Calculated properties

## Y2BeO4 (Pnma)
r2SCAN meta-GGA results
D_calc: 4.58 g cm⁻³
formation energy ΔE_cp relative to the most competing phases: 29 meV per atom
cohesive energy E_c: 6.93 eV per atom

## Ba2NiNbO6 (R-3m)
r2SCAN meta-GGA results
D_calc: 6.25 g cm⁻³
formation energy ΔE_cp relative to the most competing phases: 26 meV per atom
cohesive energy E_c: 5.91 eV per atom

## FeN (P6_3mc)
r2SCAN meta-GGA results
D_calc: 5.24 g cm⁻³
cohesive energy E_c: 4.85 eV per atom

## YPtSb (P6_3mc), ISPIN = 1
DFT (PBE) results
D_calc: 9.42 g cm⁻³
cohesive energy E_c: 5.31 eV per atom
density of states at the Fermi level: 0.01 per eV per atom

## ReNF (I4/m)
DFT (PBE) results
D_calc: 8.79 g cm⁻³
formation energy ΔE_cp relative to the most competing phases: 310 meV per atom
cohesive energy E_c: 5.31 eV per atom
density of states at the Fermi level: 0.14 per eV per atom

## Ho5Tl3 (I4/mcm)
DFT (PBE) results
D_calc: 10.59 g cm⁻³
formation energy ΔE_cp relative to the most competing phases: 10 meV per atom
density of states at the Fermi level: 0.82 per eV per atom

## Os3Sb2As4 (P2_1)
r2SCAN meta-GGA results
D_calc: 11.06 g cm⁻³
formation energy ΔE_cp relative to the most competing phases: 42 meV per atom
cohesive energy E_c: 4.71 eV per atom

## Mn3Cr2S6 (P-3m1)
r2SCAN+rVV10 results
D_calc: 3.99 g cm⁻³
formation energy ΔE_cp relative to the most competing phases: 85 meV per atom
cohesive energy E_c: 4.33 eV per atom

## Sr2LuNbO6 (Fm-3m)
r2SCAN meta-GGA results
D_calc: 6.35 g cm⁻³
formation energy ΔE_cp relative to the most competing phases: 51 meV per atom
cohesive energy E_c: 6.49 eV per atom

## K2GaF5 (I4mm)
r2SCAN+rVV10 results
D_calc: 3.04 g cm⁻³
formation energy ΔE_cp relative to the most competing phases: 121 meV per atom
cohesive energy E_c: 4.13 eV per atom

## KSr2Au3Bi3 (P63/mcm)
r2SCAN meta-GGA results
D_calc: 8.47 g cm⁻³
formation energy ΔE_cp relative to the most competing phases: 8 meV per atom
cohesive energy E_c: 3.08 eV per atom
density of states at the Fermi level: 0.16 per eV per atom

## ThMnRhSi2 (P42/mmc)
r2SCAN meta-GGA results
D_calc: 8.58 g cm⁻³
cohesive energy E_c: 5.67 eV per atom
density of states at the Fermi level: 0.501 per eV per atom